Calculated properties

According to RPBE//rev-vdW-DF2, the reaction Ir(cod)(Cp)* → Ir(Cp)* + cod* on Ir(111) (cod: 1,5-cyclooctadiene) (remark: DFT didn't follow the whole path) has a transition-state energy referenced to the vapour-phase reactant of 2.67 eV.